DFT results

Q: What does DFT-r2SCAN give for Ba₈V₇O₂₂ in R3̄m, rhombohedral?
A: The magnetic moment per atom is 0.0 μ_B/atom.

Task: estimate the vdW-DF-cx result for ZrAsTe in Immm, orthorhombic.
Answer: density 7.27 g/cm^3, signed distance to the hull of all other phases (positive above) -38 meV/atom and electronic DOS g(E_F) 0.10 per eV per atom